Sc2Se3 [C2/c], Y substituting for Sc (site 1 of 2), 1 in 12 by r2SCAN meta-GGA → substitutional energy -0.5 eV
GaTi2Si3 [#38] by r2SCAN meta-GGA → E_f -0.5 eV atom⁻¹
Zn2ScGe [#123], In_Ge defect, 1 of 8 replaced by SOGGA (remark: doubtful: it includes the strain energy of another functional's geometry) → substitutional energy 0.6 eV
PdCoSi4 [#166] by DFT (PBEsol) → density of states within about 0.4 eV of the Fermi energy 0.204 states/eV per atom
MnTiO4 [#14], P_O defect (next to 1 Mn and 2 Ti), 1 of 24 replaced by DFT (PBEsol) (remark: doubtful: the cell isn't fully relaxed) → total spin magnetic moment of the cell 0.999 Bohr magnetons, largest single-site spin moment (m_max) 3.123 Bohr magnetons
TlAl3Ni6Y2 [#12] by PET-OMat-S (machine-learned potential) → E_f -0.5 eV atom⁻¹
(10-10)-oriented AgHf6Sb2 surface [#189], t_film = 20.0 Å by r2SCAN meta-GGA → E_vac − EF 4.0 eV
GaCaI3 [#12], neutral V_Ca defect, calculated in a cell of 30 atoms by r2SCAN meta-GGA → average nearest-neighbor outward relaxation at the defect site 0.256 Å, largest displacement magnitude among host-lattice atoms 1.097 Å
BaRhPdSb2 [P4/nmm], (100) surface, 9.4 Å film by HSE06 hybrid DFT → calculated VBM–CBM gap 0.0 eV
(11-20)-oriented InZrSeS surface [#160], t_film = 3.6 Å by r²SCAN+SOC → specific surface energy 0.5 J/m²
NiMoB2 [#11], neutral V_Ni defect, calculated in a cell of 32 atoms by r2SCAN meta-GGA → average nearest-neighbor outward relaxation at the defect site -0.052 Å, largest displacement magnitude among host-lattice atoms 0.170 Å
Ce2S3O [#224] by HSE06 hybrid DFT → calculated VBM–CBM gap 1.7 eV
Zn2RhY3 [#123], neutral V_Y defect (8-fold site), pure-element reservoirs, 24-atom supercell by r2SCAN meta-GGA → E_form 2.4 eV
InZr4Ge [#124] by MACE-MPA-0 (machine-learned potential) → C44 61.04 GPa, Poisson's ratio (Voigt–Reuss–Hill average) 0.294
(100)-oriented Pd3Ca2Sb2 surface [#12], t_film = 9.9 Å by r²SCAN+SOC → density of states within about 0.2 eV of the Fermi energy 0.479 states/eV per atom
CrV6Ge [#200] by DFT-LDA → density of states within about 0.4 eV of the Fermi energy 0.956 states/eV per atom
CdZn3S2Se2 [Cm], (010) surface, 5.9 Å film by HSE06 hybrid DFT → E_vac − E_CBM 3.5 eV
IrCa2Si [#160], neutral V_Ca defect (site 2 of 2), calculated in a cell of 28 atoms by DFT (PBEsol) → density of states within about 0.4 eV of the Fermi energy 0.736 states/eV per atom
AlFeCr2 [#216] by optB86b-vdW (remark: doubtful: it includes the strain energy of another functional's geometry) → E_f -0.1 eV atom⁻¹
Ta2Zr4C5 [#12] by r²SCAN+SOC → density of states within about 0.4 eV of the Fermi energy 0.276 states/eV per atom
wurtzite-stannite copper zinc germanium sulfide [#31], Ca_Cu defect, 1 of 8 replaced by DFT (PBEsol) → substitutional energy -1.6 eV
Y4Ge2N [I4/mmm], Sn substituting for Ge, 1 in 10 by MACE-MPA-0 (machine-learned potential) → substitutional energy -0.1 eV
Al3Ir6Nb2Si [#107] by MACE-MPA-0 (machine-learned potential) → bulk modulus 273 GPa
M-type lutetium tantalate [#15], Hf_Lu defect, 1 of 4 replaced by DFT (PBEsol) (remark: doubtful: the moment doesn't fit the electron count, so bands are partly filled on this k-mesh) → total spin magnetic moment of the cell 0.800 Bohr magnetons, largest single-site spin moment (m_max) 0.200 Bohr magnetons